DFT results

Calculations on PtYBa2O6 (Fm-3m) with r2SCAN yield a ΔHf of -2.51 eV atom⁻¹.
Calculations on AsTe2 (P21) with r²SCAN+rVV10 yield a ΔHf of 0.04 eV atom⁻¹.
Calculations on SrHfS3 (P21/m) with r2SCAN yield a ΔHf of -2.03 eV atom⁻¹.
Calculations on YZr5Al3 (P63/mcm) with r2SCAN yield a ΔHf of -0.33 eV atom⁻¹.
With r²SCAN+rVV10, we obtain for KCu2P2S6 (C2/m) a ΔHf of -0.49 eV atom⁻¹.
Calculations on SnRhMn (P63/mmc) with r2SCAN yield a ΔHf of -0.40 eV atom⁻¹.
With r²SCAN+U, we obtain for K4CaNp3O12 (Im-3m) a ΔHf of -2.86 eV atom⁻¹.
With r2SCAN, we obtain for Mg4PtCu2 (R-3m) a ΔHf of -0.30 eV atom⁻¹.
Calculations on YCaKCl6 (P-31c) with r²SCAN+rVV10 yield a ΔHf of -2.66 eV atom⁻¹.
With r2SCAN, we obtain for Sn3InPt4Y2 (P-4m2) a ΔHf of -0.84 eV atom⁻¹.
Calculations on Y2Ni2Sn (Cmmm) with r2SCAN yield a ΔHf of -0.59 eV atom⁻¹.
With r2SCAN, we obtain for In2RhHf6 (P-62m) a ΔHf of -0.36 eV atom⁻¹.
Calculations on CuMg14CoO16 (Pmmm) with r²SCAN+U yield a ΔHf of -2.78 eV atom⁻¹.
Calculations on Al4Pd3Ni (P4/mmm) with r2SCAN yield a ΔHf of -0.83 eV atom⁻¹.
With r2SCAN, we obtain for SnPd9Zr2 (P4/mmm) a ΔHf of -0.73 eV atom⁻¹.
With r2SCAN, we obtain for Zn4Cu4Hf (I4/mmm) a ΔHf of -0.08 eV atom⁻¹.